First-principles data

According to r2SCAN+rVV10, (NH4)3P3O6N3H3·H2O in P2_1, #4 has a hole mass along the b-axis of 7.0 m0 and a hole eff. mass (c direction) of 12 m0.